DFT results

formula; space group; case; method; cell volume per atom [Å³/atom]
WMo; C2/m; -; PBEsol; 15.5
InAl3Sb4; P-43m; at 2 GPa; LDA; 29.0